DFT results

formula; symmetry; system; functional; remark; result
NiAl; No. 221; unsupported nanowire of diameter 0.94 nm with its axis along [110], made, 24-atom Al12Ni12 repeat unit; RPBE on rescaled r2SCAN geometries; -; density of states at the Fermi level 0.569 states/(eV atom)
gas-phase reaction BH2(iBu) → BH + isobutane; -; -; ωB97M(2)//PBE0-D3(BJ); not checked against measurements; reaction enthalpy at 298 K 357.5 kJ/mol
CH3N(C)CH3 adsorbed on W(110); -; -; rev-vdW-DF2; -; "net Bader charge on the adsorbate -0.89 e; work function change on adsorption (one adsorbate per 1.14 nm²) -0.80 eV; highest harmonic wavenumber of the adsorbate 3030 cm-1"
transition state of the gas-phase silylation Ir(C2H4)2Cp + SiH4 → Ir(C2H4)2(SiH3) + CpH; -; step 2 of 2 on the singlet surface; ωB97X-D3(BJ); -; "magnitude of the imaginary frequency 640 cm-1; Ir-H distance (additional bond between the two reactants) 1.59 Å; Ir-H Mayer bond order (additional bond between the two reactants) 0.65; total Hirshfeld charge on the first reactant's atoms 0.00 e"
amorphous mixed oxide of indium, gallium and zinc in the atomic proportions 1:1:2; -; "O atom (bonded to 1 In, 1 Ga and 1 Zn; 2.86 Å from the defect) at interstitial H (charge +1; as a hydroxyl; nearest metals Zn at 2.3 Å, Zn at 2.5 Å, Ga at 2.5 Å, In at 2.9 Å and Ga at 3.0 Å)"; HSE06 on r2SCAN geometries; "such values missed their lab check; a learned potential made the glass"; quadrupole coupling C_Q of ¹⁷O 5.87 MHz
gas-phase dissociative ionization e⁻ + ZnMe(nPr) → ZnMe⁺ + nPr + 2 e⁻; -; -; r2SCAN-D4//ωB97X-D3(BJ); not checked against measurements; thermochemical threshold energy at 0 K 10.13 eV
amorphous Al2O3 surface with an OH density of 7.2 nm⁻²; -; (benzene)(1,3-cyclohexadiene)ruthenium adsorbed, 1.11 nm² supercell; transition-state theory on ωB97M-V//r2SCAN+rVV10; "not checked against measurements; includes a surface proton's move; one patch of a glass that a learned potential made; the slab has a lower form"; "Arrhenius activation energy of molecular desorption (250 °C) 0.96 eV; log10 of the rate constant of molecular desorption in s⁻¹ (150 °C) 6.1; log10 of the rate constant of molecular desorption in s⁻¹ (250 °C) 8.3; log10 of the rate constant of molecular desorption in s⁻¹ (350 °C) 9.8; log10 of the rate constant of molecular desorption in s⁻¹ (450 °C) 10.8"
threefold-coordinated Si atom bonded to two Si and one O near the interface in HfO2 on Si(001) with a nitrided SiO2 interlayer; -; 0.4 Å into the Si from interface 4, the lower (001) face of Si against SiO2, total charge 0, reaction: Si• + H2 → Si-H + H; LC-ωPBE + transition-state theory with a kT/h prefactor; "one path at one site in one model; the released atom ends up bonded, not free; more than one step, with one saddle converged; the same calculation in HSE06 missed its lab check"; "log10 of the zero-point-corrected forward rate per second (at 125 °C) 2.6; log10 of the zero-point-corrected forward rate per second (at 400 °C) 7.1"
Al(SH)(g) dissociating to Al(g) and SH(g); -; -; ωB97M-V//ωB97X-D3(BJ); not checked against measurements; bond dissociation energy at 0 K 3.98 eV
α-cristobalite SiO2(101) slab with 4.9 Si-H terminations per nm² of surface; -; "reaction BuSH → SBu* + H* (by S-H scission, opening one of the surface's Si-O bonds; BuSH = butanethiol), 1.63 nm² slab cell, gas phase at 10 Pa"; transition-state theory on rev-vdW-DF2//r2SCAN+rVV10; "this method missed its lab check on sticking probabilities; with estimated vibrations"; log10 of the rate constant of the reaction from the adsorbed state in s⁻¹ (250 °C) -4.4
F in place of one Ti atom 5.1 Å below the Si/Ti-terminated TiSi(210) surface; -; axes b < c < a, F relaxes off the site; BEEF-vdW on rescaled rev-vdW-DF2 geometries; the same calculation in rev-vdW-DF2 missed its lab check on pure metals; substitution energy (F taken from gaseous HF minus ½ H2, Ti returned to solid Ti) 4.12 eV
wurtzite AlN; P63mc; interstitial C, charge 0, spin 1, about Cs symmetry, nucleus: C with 1 N at 1.31 Å and 3 Al at 1.91 to 2.27 Å, part of the defect and with the most spin; DD-PBE0 on HSE06 geometries; the ground state is unsure; "isotropic ¹³C hyperfine coupling a 9.19 MHz; axial ¹³C hyperfine coupling b (A∥ = a + 2b) -20.4 MHz; net spin on the atom (in its Voronoi cell) 0.801 electrons"
amorphous Si3N4 film surface with NH2 and NH site densities of 4.3 and 4.3 nm⁻², respectively; -; inhibitor layer of benzoic acid (bound by PhCOOH + NH2* → C7H5O2* + NH3), in-plane cell area 1.16 nm², areal density of 0.9 molecules/nm²; r2SCAN+rVV10; "one patch of a glass that a learned potential made; the slab has a lower form"; "fraction of the surface covered by the molecules' van der Waals spheres 0.29; diameter of the widest opening 8.1 Å; mean height of the molecules' top atoms above the surface 4.6 Å"
ZnO (P63mc) at a doping level of 2.6×10²¹ cm⁻³ (6.25% substitution of Zn by Ti); -; periodic dopants in charge state q = 0, undoped lattice parameters from r2SCAN; r²SCAN; not checked against measurements; change from spin-orbit coupling in the Fermi level's depth in the band (undoped host with as many electrons in rigid bands) 0.000 eV
orthorhombic Pca2₁ Hf0.5Zr0.5O2; -; (011) film, in-plane biaxial strain 0%, a single quasi-random Hf16Zr16O64 configuration; r2SCAN+rVV10; -; "mean Born effective charge of Hf 5.25 e; mean Born effective charge of Zr 5.33 e; mean Born effective charge of O -2.65 e"
RuAl (CsCl prototype), Σ3 (112)[1-10] symmetric tilt grain boundary, Ti on Al site; -; solute coverage of one atom per 0.87 nm²; RPBE; not checked against measurements; Rice-Wang change in the work of separation per solute atom (negative if embrittling) (solute at its most stable site on either fracture surface) 0.06 eV
dissociative attachment process e + BOI → O⁻ + BI in the gas phase; -; -; PBE0-D3(BJ)//ωB97X-D3(BJ); not checked against measurements; thermochemical threshold energy at 0 K 7.14 eV
layered hexagonal (held flat) GaN with B on 16.7% of the cation sites; -; stress-free, one quasi-random Ga40B8N48 cell; HSE06 on r2SCAN+rVV10 geometries; not checked against measurements; "highest filled level relative to the wurtzite phase's (aligned at the anions) 0.26 eV; lowest empty level relative to the wurtzite phase's (aligned at the anions) -0.40 eV"
a-InGaZnO4 at a low density of 5.53 g/cm³; -; O atom (bonded to 2 In and 1 Ga at 1.81 to 2.23 Å), defect-free quenched configuration #5; r2SCAN with semicore states; "such values missed their lab check; a learned potential made the glass"; quadrupole coupling C_Q of ¹⁷O 5.40 MHz
Al-doped polar orthorhombic Hf0.5Zr0.5O2 (Pca2₁) with Al on 18.8% of cation sites and charge-compensating vacancies on 4.69% of O sites; -; 0 GPa, Hf13Zr13Al6O61 quasirandom supercell, single configuration, single domain, 1-axis on the long axis, 3-axis on the polarization vector as defined from cubic fluorite; DFT-LDA; not checked against measurements; "piezoelectric constant d33 -4.9 pm/V; piezoelectric constant d31 0.8 pm/V; piezoelectric constant d32 -1.2 pm/V; piezoelectric constant d15 0.3 pm/V; piezoelectric constant d24 6.6 pm/V; piezoelectric constant d33,f of a clamped film (along c) -5.08 pm/V"
[Ca(C6H5O7)(H2O)5]- in aqueous media; -; "dodecahedral, singlet, ligand bound by 1 alcohol OH and 2 carboxyl O, protonated at coordinated alcohol O; ligand, in any protonation state: citrate"; ωB97M-V/SMD//B3LYP-D4 with no outer waters; -; "Wiberg bond order from Ca to the ligand's carboxyl O 0.06; Wiberg bond order from Ca to the ligand's alcohol OH 0.05; lowest Wiberg bond order from Ca to water 0.04; highest Wiberg bond order from Ca to water 0.06"
initially bare Si(100), with buckled dimers (p(2×2)), then modified (added HBr: 0.8 per nm²); -; recoil ejection of Br from the surface, kick along the outward normal to the Br atom, which has 1 Br-Si bond to the surface and is outermost, 1.18 nm² cell at 0 K; RPBE on r2SCAN geometries; the same calculation in r2SCAN missed its lab check on differences between elements' cohesive energies; frozen-atom removal energy (to take neutral Br far away with every atom frozen) 3.31 eV
C dopant on the O site at the 180° (010) domain wall in orthorhombic Pca2_1 Hf0.5Zr0.5O2; -; cations ordered in alternating (001) layers, Pbca-type wall reversing the tetragonal pattern but keeping polar-layer registry, q = -2 defect on a 3-coordinate O site, (0.25, 0.75, 0.25) in the paraelectric parent cell, one per 53 Å² of wall, switching path with O going through the cation plane; HSE06 on r2SCAN+rVV10 geometries; "not checked against measurements; uncorrected for its images' field, which can attract the wall"; "barrier for the wall to step through the defect (easier direction) 0.802 eV; barrier for the wall to step through the defect (harder direction) 0.872 eV; highest overall climb for the wall to pass the defect (easier direction) 1.085 eV; highest overall climb for the wall to pass the defect (harder direction) 1.090 eV"
surface reaction Ti(C2H5)(CH3)Cl2_ads → Ti(CH3)Cl2_ads + C2H5_ads on Al3Ti(110), Al termination; -; -; r2SCAN+rVV10//rev-vdW-DF2; the same calculation in rev-vdW-DF2 missed its lab check; activation barrier from the adsorbed reactant 0.60 eV
γ-TiCu; P4/nmm; -; LAK; not checked against measurements; "product ρλ of resistivity and mean free path (constant mean free path, along a) 10.1 ×10⁻¹⁶ Ω m²; product ρλ of resistivity and mean free path (constant mean free path, along c) 19.8 ×10⁻¹⁶ Ω m²; product ρλ of resistivity and mean free path (constant mean free path, averaged over directions) 12.0 ×10⁻¹⁶ Ω m²"
gaseous WH4; -; name: tungsten tetrahydride; PBE0-D3(BJ)//ωB97X-D3(BJ); the singlet is spin-contaminated, so the true gap is probably about twice this; electronic energy of the singlet relative to the triplet 0.44 eV
reaction step from RuCl(CO)3* and AlH3Cl* to RuHCl(CO)3* and AlH2Cl* on the Ru(0001) facet; -; -; optB88-vdW//rev-vdW-DF2; "the same calculation in rev-vdW-DF2 missed its lab check; only an estimate, as no saddle converged"; activation barrier from the separately adsorbed reactants 1.09 eV
gas-phase dissociation Fe(dmbd) → Fe + dmbd; -; dmbd: 2,3-dimethylbutadiene; B2GP-PLYP-D3(BJ)//ωB97X-D3(BJ); not checked against measurements; bond dissociation energy at 0 K 0.57 eV
substitutional fluorine impurity (F_O) in amorphous In-Ga-Zn-O of composition In:Ga:Zn = 3:2:1; -; on O site, pre-defect bond distances 1.97 Å to Ga and 2.12/2.19/2.22 Å to In, E_C − E_F = 0, w.r.t. ½F2 and ½O2; r²SCAN; "a learned potential made the glass; not checked against measurements; one site in one model; in a larger cell the conduction band may take its electrons"; formation energy (charge -1) 1.75 eV
one Cs atom on free-standing monolayer 1H-MoS2 with a vacancy of one Mo and all its six S neighbours; -; where it lands; r2SCAN+rVV10; -; "Bader charge of Cs 0.86 e; Hirshfeld moment of Cs 0.03 μB; net spin moment 5 μB; shortest Cs-S distance 3.62 Å; shortest Cs-Mo distance 4.32 Å"
amorphous mixed oxide of indium, gallium and zinc in the atomic proportions 5:1:6; -; "In atom (bonded to 6 O; 3.81 Å from the defect) at an O vacancy (charge 0; the missing O was bonded to 4 In; nearest metals In at 1.5 Å, In at 2.1 Å, In at 2.2 Å, In at 2.6 Å and Zn at 3.7 Å)"; HSE06 on r2SCAN geometries; "such values missed their lab check, which had only other elements; a learned potential made the glass"; quadrupole coupling C_Q of ¹¹⁵In 295 MHz
Cu(OAc)(cr); -; one-dimensional polymer, space group P21/m, primitive-cell Z = 4; PBE0-D4//rev-vdW-DF2; "the same calculation in rev-vdW-DF2 missed its lab check on differences between like compounds; melting and decomposition are ignored; this method overstates metal-organics' vapor pressures, on average over tenfold; a free molecule has an imaginary mode"; "log10 of the vapor pressure in Pa (25 °C) -7.5; log10 of the vapor pressure in Pa (150 °C) -0.7; log10 of the vapor pressure in Pa (200 °C) 1.0; log10 of the vapor pressure in Pa (250 °C) 2.3; sublimation temperature at a vapor pressure of 1 Torr 516 K"